Calculated properties

LaAg$_4$Zn$_8$ (C2/m, #12), neutral C interstitial defect, 26-atom cell / PBEsol / density of states within about 0.4 eV of the Fermi level: 0.406 states/eV per atom
Nb$_2$RuCo$_3$ (P6$_3$/mmc, #194), substitutional Ir on the Ru site, 1 in 6 / PBEsol / density of states within about 0.4 eV of the Fermi level: 1.287 states/eV per atom / spin polarisation near the Fermi level: -3.50 % / net spin moment of the cell: 5.772 μB / largest spin moment on one atom: 0.284 μB
SrRh$_2$Sn$_2$ (P4/nmm, #129) / r²SCAN+D3(BJ) / density of states within about 0.4 eV of the Fermi level: 0.536 states/eV per atom
Zr$_{12}$V$_{11}$BiC$_4$ (R3m, #160) / TM / density of states within about 0.4 eV of the Fermi level: 1.233 states/eV per atom
MgZr$_6$Al (P4/mmm, #123) / BEEF-vdW / density of states within about 0.4 eV of the Fermi level: 0.982 states/eV per atom
HfZr$_5$N$_3$ (Cmmm, #65), neutral vacancy on the Zr sublattice (site 3 of 4), 36-atom cell / HSE06 / density of states within about 0.4 eV of the Fermi level: 0.422 states/eV per atom
ScRh$_2$Si (I4/mmm, #139) / PBEsol / density of states within about 0.4 eV of the Fermi level: 0.319 states/eV per atom
Zr$_6$In$_4$AlGa (I4/mmm, #139) / r2SCAN / density of states within about 0.4 eV of the Fermi level: 0.625 states/eV per atom / shear modulus (Hill average): 55.19 GPa / Young's modulus (Hill average): 140.4 GPa / energy of mixing from Zr3In2Al and Zr3In2Ga in the P4/mmm structure: 3.025 meV/atom / Poisson's ratio (Hill average): 0.272 / longitudinal speed of sound in a polycrystal: 4.919 km/s
Ba3SnN (Pm-3m), Bi substituting for Sn, 1 in 8 / HISS / density of states within about 0.4 eV of the Fermi level: 0.966 states/eV per atom
CuSn$_2$Sb$_3$ (Cc, #9), substitutional Pb on the Sn site (site 2 of 2), 1 in 12 / vdW-DF-cx / density of states within about 0.4 eV of the Fermi level: 0.196 states/eV per atom
ordered YAs$_{0.5}$Sb$_{0.5}$ (R$\bar{3}$m, #166), substitutional Hf on the Y site, 1 in 14 / r²SCAN+SOC / density of states within about 0.4 eV of the Fermi level: 0.156 states/eV per atom
Ti$_2$Mo$_3$Si$_4$ (P2$_1$/c, #14), substitutional In on the Si site (next to 4 Mo, 1 Si and 4 Ti), 1 in 16 / HSE06 / density of states within about 0.4 eV of the Fermi level: 0.481 states/eV per atom
Na (Im-3m) / LDA / density of states within about 0.4 eV of the Fermi level: 0.481 states/eV per atom
Y2Fe2CSi2 (C2/m), Sn substituting for Si, 1 in 8 / SG4 / density of states within about 0.4 eV of the Fermi level: 0.508 states/eV per atom
Sr$_2$Rh$_4$BiSb$_3$ (C222, #21), neutral vacancy on the Sb sublattice (5-fold site), 30-atom cell / PBEsol / density of states within about 0.4 eV of the Fermi level: 0.600 states/eV per atom
La$_2$AgZn$_4$Ge$_3$ (C222, #21), substitutional Al on the Ge site (4-fold site), 1 in 9 / HSE06 / density of states within about 0.4 eV of the Fermi level: 0.240 states/eV per atom